Calculated properties

1. Ba2CaF6 (Immm), substitutional Nd impurity at the Ca site: r2SCAN with HSE06 band edges (remark: further charges may be stable) FWHM at 300 K of the luminescence from hole capture by a centre of charge 0 0.71 eV
2. wurtzite ZnS (P63mc), P on S's site: r2SCAN with HSE06 band edges emission linewidth at 300 K for electron capture by the 0 charge state 0.28 eV
3. Ca2Zr3O8 (C2/m), substitutional F impurity at the O site, site 4i at 0.4 0 0.57: r2SCAN with HSE06 band edges (remark: further charges may be stable) FWHM at 300 K of the luminescence from hole capture by a centre of charge 0 0.69 eV
4. cubic La2O3 (Ia-3), O vacancy: DD-RSH-CAM FWHM at 300 K of the luminescence from hole capture by a centre of charge +1 0.55 eV